Crystal; Space group; System; Theory; Remark; Result
ScRhNi2; P4/mmm; -; hybrid DFT (HSE06); doubtful: it relaxed to a cell whose proportions differ from the given one's by over 8%; magnetic moment per atom 0.33 Bohr magnetons per atom
Cu3AgCl4; I-42m; -; hybrid DFT (HSE06); -; theoretical energy band gap 2.19 eV
Ir2PtZn4; Cmmm; -; SevenNet-l3i5 (machine-learned potential); -; min. optical phonon freq. at Γ (imag. as negative) 70.44 1/cm
2H delafossite silver aluminate; -; shear strain of +2.25% between the [11-20] and [0001] directions; DFT-PBEsol; -; "energy difference ΔE with respect to the unstrained lattice 0.341 meV atom⁻¹; shearing stress (τ) 0.443 GPa"
zinc silicon nitride; I-42d; at 4.5 gigapascals; SCAN; -; theoretical energy band gap 3.80 eV
Ta2V3Ni; R-3m; -; rSCAN; -; average DOS within approximately ±0.2 eV of the Fermi level 1.082 states/eV per atom
Ga2Si2S3O3; P1; -; DFT-PBEsol; -; electron effective mass m* 0.56 m₀
Rb3RhH6; Fm-3m; -; PBEsol+DMFT; -; "maximum long-time d-shell magnetic moment in the paramagnetic phase 0.000 μB; maximum equal-time d-shell moment 1.055 μB"
InAlBSb3; P3m1; -; DFT-PBEsol; -; min. optical phonon freq. at Γ (imag. as negative) 33.20 1/cm
ZnSc2In; Cmcm; -; DFT-PBEsol; doubtful: the cells may differ in a second way, such as a distortion that only some of them made, so their differences needn't come from the stated change; "λ 0.209; electronic mean free path at T = 300 K 5.590 nm"
Mg3CdTe3S; R3m; -; DFT (r2SCAN); -; electron effective mass m* 0.21 m₀
Pd5Zn; Cmmm; -; PET-OMat-S (machine-learned potential); -; min. optical phonon freq. at Γ (imag. as negative) 111.2 1/cm
Ti2Pd3; C2/m; -; vdW-DF3-opt1; -; average DOS within approximately ±0.2 eV of the Fermi level 1.055 states/eV per atom
Ca3Lu4O9; R32; -; MACE-MPA-0+D3(BJ) (machine-learned potential); -; V/N 14.2 Å³/atom
CuNi2Si; I4/mcm; keeping the PtNi2Si lattice; DFT (r2SCAN); -; resistivity ρ at 300 K 17.6 μΩ cm
GeSi5C5Sn; P3m1; -0.8% biaxial strain in the (0001) plane; PET-MAD-S 1.6 (machine-learned potential); -; min. optical phonon freq. at Γ (imag. as negative) 79.50 1/cm
Ru3Ga; Fm-3m; -; DFT (LDA); -; min. optical phonon freq. at Γ (imag. as negative) 190.5 1/cm
In2Ga2PAs3; P3m1; [0001] axis strained uniaxially by +1.2%; PET-OMAD-S (machine-learned potential); without LO-TO splitting; ω_max(Γ) 309 1/cm
BaCaAuSb; F-43m; -; mTASK; -; electron effective mass m* 0.20 m₀
CaRh2O6; P-31m; -; MACE-MPA-0 (machine-learned potential); -; "C44 30.96 GPa; ν_VRH 0.323; polycrystalline longitudinal sound velocity 5.457 km s⁻¹; isotropic aggregate V_S 2.791 km s⁻¹; Debye temperature from elastic constants 393.6 K"
NbPd6Sb; P4/mmm; -; optB88-vdW; -; average DOS within approximately ±0.2 eV of the Fermi level 0.662 states/eV per atom
SrPb2SnO; P4/mmm; -; LAK; -; ΔH_f -0.87 eV/atom
In2AlGaSe6; P1; at 4 gigapascals; DFT (r2SCAN); -; V/N 24.9 Å³/atom
InGa4P5; R3m; -; HISS; -; theoretical energy band gap 2.28 eV